Computed values

r2SCAN+rVV10 predicts that the reaction H2O(g) → O(surface) + H2(g) on Ge(111) whose top Ge atoms each carry one H, after 7.2 O per nm² have adsorbed (cell area 1.25 nm²) (remark: this method missed its lab check on metals) has an integral reaction energy at this coverage, averaged from zero coverage of -0.10 eV.
rev-vdW-DF2//r2SCAN+rVV10 predicts that the reaction HF(g) → F(surface) + 1/2 H2(g) on Si(111) slab with F surface coverage of 11.7 atoms per square nanometre, built from the bare (2×2) surface with adatoms and rest atoms (cell area 1.53 nm²) (remark: r2SCAN+rVV10 missed its lab check on metals; a rebuilt layer, which a real surface needn't reach) has an integral reaction energy at this coverage, averaged from zero coverage of -1.72 eV.